First-principles data

Formula & Symmetry & Theory & Result & lab value \\
\hline
ScIn2(BO3)3 & C2/c & r2SCAN & density 4.84 g/cm³; energy above the lowest-energy combination of other phases -1 meV/atom; cohesion energy 6.12 eV atom⁻¹ & - \\
NaRh₃O₆ (sodium rhodium oxide) & Cmcm & r2SCAN & density 5.37 g/cm³; energy above the lowest-energy combination of other phases 87 meV/atom; cohesion energy 4.49 eV atom⁻¹; DOS(E_F) 0.69 per eV per atom & - \\
Ba₂AlTaO₆ (barium aluminum tantalum oxide) & Fm-3m & r2SCAN & density 7.58 g/cm³; energy above the lowest-energy combination of other phases 0 meV/atom; cohesion energy 6.57 eV atom⁻¹ & - \\
RbBa₄Nb₁₃O₂₂ (rubidium barium niobium oxide) & I4mm & r2SCAN & density 6.63 g/cm³; energy above the lowest-energy combination of other phases 27 meV/atom; cohesion energy 6.56 eV atom⁻¹; DOS(E_F) 0.22 per eV per atom & - \\
In₂Se₃ (indium selenide) & Cc & r²SCAN+rVV10 & density 5.33 g/cm³; energy above the lowest-energy combination of other phases 9 meV/atom; cohesion energy 3.34 eV atom⁻¹ & In2Se3 (phase not stated): cohesive energy 3.05 eV per atom (heats of formation); In2Se3 (α): density 5.77 g/cm³ (X-ray density) \\
Fe24TeS47 & Pm & r2SCAN & density 5.03 g/cm³; energy above the lowest-energy combination of other phases 20 meV/atom; cohesion energy 3.99 eV atom⁻¹ & - \\
Ni₅Fe₄S₄ (nickel iron sulfide) & I4/m & r2SCAN & density 6.17 g/cm³; energy above the lowest-energy combination of other phases 127 meV/atom; cohesion energy 4.39 eV atom⁻¹; DOS(E_F) 0.44 per eV per atom & - \\
Cu(NO3)2 & I41/a & r²SCAN+U & density 2.04 g/cm³; energy above the lowest-energy combination of other phases 30 meV/atom & - \\
Ta8Re4Au3 & I4/mmm & r2SCAN & density 18.30 g/cm³; energy above the lowest-energy combination of other phases 101 meV/atom; cohesion energy 7.10 eV atom⁻¹; DOS(E_F) 0.47 per eV per atom & - \\
Hf4PbO2 & P63/mmc & r2SCAN & density 13.71 g/cm³; energy above the lowest-energy combination of other phases 258 meV/atom; cohesion energy 6.29 eV atom⁻¹; DOS(E_F) 0.26 per eV per atom & - \\
Cs12Ag5BiCuV5Te24 & P1 & r²SCAN+rVV10 & density 5.10 g/cm³; energy above the lowest-energy combination of other phases 40 meV/atom; cohesion energy 3.15 eV atom⁻¹ & - \\
OsIr₃Sb₃Te₂S₃ & P2₁ & r²SCAN+rVV10 & density 10.52 g/cm³; energy above the lowest-energy combination of other phases 85 meV/atom; cohesion energy 4.90 eV atom⁻¹ & - \\
tetragonal perovskite SnTiO₃ & - & r2SCAN & density 5.37 g/cm³; energy above the lowest-energy combination of other phases 94 meV/atom; cohesion energy 5.76 eV atom⁻¹ & - \\
gamma-Nb₅Si₃ & - & r2SCAN & density 7.02 g/cm³; energy above the lowest-energy combination of other phases 107 meV/atom; cohesion energy 6.40 eV atom⁻¹; DOS(E_F) 0.51 per eV per atom & density 7.05 g/cm³ (hexagonal, stabilized by carbon, nitrogen and boron) \\
TcGa₁₅ON₁₅ & Cm & r2SCAN & density 6.12 g/cm³; energy above the lowest-energy combination of other phases 127 meV/atom; cohesion energy 4.44 eV atom⁻¹ & - \\
Ti₂CuAuSi₂ (titanium copper gold silicide) & Immm & r2SCAN & density 7.67 g/cm³; energy above the lowest-energy combination of other phases 54 meV/atom; cohesion energy 4.82 eV atom⁻¹; DOS(E_F) 0.35 per eV per atom & - \\
SnGdI₈O₂₃Cl & P1 & r²SCAN+rVV10 & density 5.05 g/cm³; energy above the lowest-energy combination of other phases 49 meV/atom; cohesion energy 3.24 eV atom⁻¹ & - \\
Al₁₅Cu₈Ag₈SbS₃₂ & P-4 & r²SCANh & density 3.79 g/cm³ & - \\
BaZr₄N₆ (barium zirconium nitride) & P2/c & r2SCAN & density 5.68 g/cm³; energy above the lowest-energy combination of other phases -38 meV/atom; cohesion energy 6.61 eV atom⁻¹ & - \\
MgCa₃Ba₄Na₂B₆N₁₂ & C2/m & r2SCAN & density 3.85 g/cm³; energy above the lowest-energy combination of other phases 34 meV/atom; cohesion energy 5.20 eV atom⁻¹ & - \\
RbLi2Mn2SiAs & P4/nmm & r2SCAN & density 3.81 g/cm³; energy above the lowest-energy combination of other phases 108 meV/atom; cohesion energy 3.00 eV atom⁻¹ & - \\
Zn₄Au₁₂La₄Ba₃Cs & P6/mmm & r2SCAN & density 9.69 g/cm³; energy above the lowest-energy combination of other phases 28 meV/atom; cohesion energy 3.60 eV atom⁻¹; DOS(E_F) 0.67 per eV per atom & - \\
ThNi3 & P63/mmc & r²SCAN+rVV10 & density 11.29 g/cm³; cohesion energy 5.58 eV atom⁻¹; DOS(E_F) 0.326 per eV per atom & - \\
Al₂BeSiO₆ & Cmcm & r2SCAN & density 3.64 g/cm³; energy above the lowest-energy combination of other phases 42 meV/atom; cohesion energy 6.40 eV atom⁻¹ & - \\